Simulation summary

Task: estimate the scalar-relativistic r2SCAN result for a free pair of neutral oxygen and neon atoms (most stable electronic state found within the spin-unrestricted approach).
Answer: net number of unpaired spins (0.3 Å apart) 2, net number of unpaired spins (0.35 Å apart) 2, net number of unpaired spins (0.4 Å apart) 2, net number of unpaired spins (0.45 Å apart) 4, net number of unpaired spins (0.5 Å apart) 2 and net number of unpaired spins (0.6 Å apart) 0.00